First-principles data

At the DFT-PBEsol level, a Cd atom occupying a Si lattice site (CdSi) (6-fold site) in benitoite-type BaSi4O9 (1/8 substitution) shows a net magnetic moment of the simulation cell (spin only) of 2 μ_B and a largest on-site spin moment of 0.218 μ_B. According to DFT-PBEsol, a neutral Na monovacancy (VNa) in tetragonal K1 Na1 Nb1 O5 Sm1 (#129) (36-atom host supercell) has a net magnetic moment of the simulation cell (spin only) of 19 μ_B and a largest on-site spin moment of 4.863 μ_B. At the DFT (LDA) level, Ca substituting for Sn in Cd2SnO4 (Pbam) (1 in 4) shows a net magnetic moment of the simulation cell (spin only) of 0.000 μ_B and a largest on-site spin moment of 0.000 μ_B. According to rVV10, a Pb atom occupying a Bi lattice site (PbBi) (site 1 of 4) in triclinic BiBr (bismuth monobromide) (#2) (1/16 substitution) has a net magnetic moment of the simulation cell (spin only) of 1 μ_B and a largest on-site spin moment of 0.253 μ_B.